With DFT-r2SCAN, we obtain for Ca2Ni2Ge2N [C2/m] a single-crystal elastic constant C44 of 59.0 GPa, a single-crystal elastic constant C55 of 47.2 GPa, a single-crystal elastic constant C66 of 52.2 GPa, a single-crystal elastic constant C15 of 1.0 GPa, a single-crystal elastic constant C25 of 7.9 GPa and a single-crystal elastic constant C35 of -13.1 GPa.
With DFT-r2SCAN, we obtain for Rh<sub>6</sub>CuZn [No. 12] a single-crystal elastic constant C44 of 138 GPa, a single-crystal elastic constant C55 of 96.8 GPa, a single-crystal elastic constant C66 of 139 GPa, a single-crystal elastic constant C15 of -29.2 GPa, a single-crystal elastic constant C25 of -4.0 GPa and a single-crystal elastic constant C35 of 33.6 GPa.
Calculations on TaNbMo [No. 107] with DFT-r2SCAN yield a single-crystal elastic constant C11 of 358 GPa, a single-crystal elastic constant C12 of 138 GPa, a single-crystal elastic constant C13 of 149 GPa, a single-crystal elastic constant C33 of 326 GPa, a single-crystal elastic constant C44 of 34.8 GPa and a single-crystal elastic constant C66 of 38.2 GPa.
With r2SCAN+rVV10, we obtain for Ga2CrS4 [P-1] a single-crystal elastic constant C45 of 0.2 GPa, a single-crystal elastic constant C46 of -0.7 GPa and a single-crystal elastic constant C56 of 0.0 GPa.
Calculations on V<sub>2</sub>IrN [No. 160] with DFT-r2SCAN yield a single-crystal elastic constant C11 of 527 GPa, a single-crystal elastic constant C12 of 146 GPa, a single-crystal elastic constant C13 of 212 GPa, a single-crystal elastic constant C33 of 555 GPa, a single-crystal elastic constant C44 of 125 GPa and a single-crystal elastic constant C14 of -18.3 GPa.
With r2SCAN+rVV10, we obtain for C<sub>6</sub>H<sub>22</sub>N<sub>4</sub>O<sub>16</sub>P<sub>4</sub>Zn<sub>4</sub> [No. 2] a single-crystal elastic constant C45 of -0.7 GPa, a single-crystal elastic constant C46 of 1.4 GPa and a single-crystal elastic constant C56 of 6.5 GPa.
Calculations on C<sub>6</sub>H<sub>15</sub>N<sub>3</sub>OP<sub>2</sub> [No. 147] with r2SCAN+rVV10 yield a single-crystal elastic constant C15 of 1.8 GPa.
Calculations on Y<sub>4</sub>MgS<sub>7</sub> [No. 8] with DFT-r2SCAN yield a single-crystal elastic constant C46 of 0.3 GPa.